Computed values

With MACE-MPA-0 (machine-learned potential), we obtain for YIn4N5 in C2/m (on the lattice of YSc4N5) a lowest optical phonon at the zone centre (negative if imaginary) of 110.8 cm⁻¹. Calculations on LaYAl2O6 in I-42m, no. 121 with MACE-MPA-0 (machine-learned potential) yield a lowest optical phonon at the zone centre (negative if imaginary) of -138.6 cm⁻¹.